Calculated properties

| formula | space group | case | functional | remark | result |
|---|---|---|---|---|---|
| gas-phase dissociative electron attachment e⁻ + Pt(OH)(acac) → Pt(acac) + OH⁻ | - | acac: acetylacetonato | ωB97M-V//ωB97X-D3(BJ) | not checked against measurements | thermochemical onset at 0 K 1.84 eV |
| MgO | Fm-3m | N on O's site next to Na on Mg's site, charge -1, spin 1/2, about C4v symmetry, nucleus: N with 5 Mg at 2.10 to 2.12 Å and 1 Na at 2.21 Å, part of the defect and with the most spin | PBEsol on HSE06 geometries | - | isotropic ¹⁴N hfcc 13.7 MHz; ¹⁴N anisotropic hyperfine constant b (A∥ = a + 2b) 34.1 MHz; ¹⁴N quadrupole coupling constant e²qQ/h 6.15 MHz; site spin magnetisation (Voronoi-cell integration) 0.749 electrons |
| α-cristobalite SiO2(101) with 4.9 single silanols per nm² | - | V atom (in C4H13N2OV; bonded to 2 N and O, and to O of the surface) of the adsorbed product of the step O-V(NMe2)3* + H2O → O-V(NMe2)2(OH)* + HNMe2 (earlier: V(NMe2)4 binds at O-H and loses NMe2 as HNMe2), coverage 0.61 per nm² | PBEsol ΔSCF on r2SCAN+rVV10 geometries | not checked against measurements; the product may have lower forms; less sure, as electrons probably drifted into a level that the hole pulls down; about the mean of a spin-split line; less sure for a transition metal in a compound | V 2p3/2 CLS (ref. V bonded to O and 3 Cl in VOCl₃ gas) -3.32 eV |
| gas-phase dissociative electron attachment e⁻ + GeCl3(hfac) → GeCl3⁻ + hfac | - | hfac: hexafluoroacetylacetonato | ωB97M-V//ωB97X-D3(BJ) | not checked against measurements | thermochemical onset at 0 K -0.91 eV |